Formula; Space group; Case; Method; Remark; Result
tetragonal SnGa3Au4Ca2; P-4m2, No. 115; neutral vacancy on the gold sublattice (VAu) (site 2 of 3), 30-site supercell; PBEsol; doubtful: it relaxed to a cell whose proportions differ from the given one's by over 8%; density of states within about 0.4 eV of the Fermi energy 0.427 states/eV per atom
CaLa2Ir; -; (11-20) film, about 8 Å thick (on the ordered crystal's own axes); HISS; -; density of states within about 0.2 eV of the Fermi energy 0.860 states/eV per atom